DFT results

## Ru(Me-amd)2(CO)2 adsorbed on Ru(10-15) precovered with 10.6 B per nm², 1.69 nm² cell, Me-amd: N,N'-dimethylacetamidinate
RPBE//rev-vdW-DF2 results
remark: the same calculation in rev-vdW-DF2 missed its lab check on clean surfaces; the surface itself rearranges; a bond is so stretched that an adsorbate may be little more than its pieces; an adsorbed state may be short-lived; the search may have missed a lower arrangement of the layer; the clean surface was searched harder than the layer; it binds differently on the clean surface
E_ads − E_ads(clean surface), positive if weaker: 1.12 eV